Computed values

With DFT-r2SCAN, we obtain for trigonal Ni-In compound Ni2In3 [P-3m1] (uniaxially strained by -1.6% along [11-20]) a lowest ω_opt(Γ) (< 0 if imaginary) of 110.9 1/cm.
Calculations on tetragonal Ru-Cu-Al compound RuCuAl [I4mm] with DFT-PBEsol yield a cell volume per atom of 12.8 Å3/atom.
Calculations on monoclinic SrGeNb2O8 [C2/m] with DFT-PBEsol yield a reciprocal of the direction-averaged inverse hole effective mass of 1.530 m_e, a GH of 29.13 GPa, a modulus of elasticity (Hill average) of 73.09 GPa, a Poisson's ratio (Voigt–Reuss–Hill average) of 0.255 and a polycrystalline P-wave velocity of 4.498 km/s.
With DFT-r2SCAN, we obtain for cubic strontium calcium gold antimonide (SrCaAuSb) [F-43m] a lowest ω_opt(Γ) (< 0 if imaginary) of 45.13 1/cm.
Calculations on L12 Pd3V with optB88-vdW (remark: not the ground state; doubtful) yield a net spin moment of 0.32 Bohr magnetons per atom.
Calculations on hexagonal Ni-In-Sn compound Ni3InSn2 [P6/mmm] ((0001) in-plane biaxial strain of +3%, no out-of-plane cell relaxation) with PET-OMat-S (machine-learned potential) yield a strain energy of 23.05 meV/atom and an average of the two in-plane principal stresses (tension taken as positive) of 6.408 GPa.
Calculations on full-Heusler AlNi2Mn with TPSS yield a cell volume per atom of 11.8 Å3/atom.
Calculations on Sc2AlN3 [I4/mmm] (at 1.5 GPa) with DFT-r2SCAN yield a lowest ω_opt(Γ) (< 0 if imaginary) of 49.51 1/cm.
Calculations on La2Zn2Sn [Immm] with DFT-r2SCAN yield an E_form of -0.53 eV atom⁻¹.
Calculations on tetragonal rubidium sodium cadmium phosphide (RbNaCd2P2) [P4mm] with DFT-PBEsol yield an E_form of -0.30 eV atom⁻¹.
With DFT-HSE06, we obtain for CuSc2CrO6 [C2/m] an E_form of -2.49 eV atom⁻¹.
With DFT-PBEsol, we obtain for InNiBi [F-43m] (on the lattice of InNiSb) a net spin moment of 0.00 Bohr magnetons per atom.